First-principles data

Compound; System; Functional; Remark; ε(+1/0) − E_VBM, 4H-SiC [eV]; ε(0/-1) − E_VBM, 4H-SiC [eV]
Si dangling bond (backed by three C) with N in place of the Si near the interface of SiO2 on the polar faces of 4H-SiC (model 2); 0.8 Å into the 4H-SiC from interface 1, the Si face, (0001), of 4H-SiC against SiO2; TASK; "one site in one model; the same calculation in HSE06 missed its lab check"; 0.45; 2.71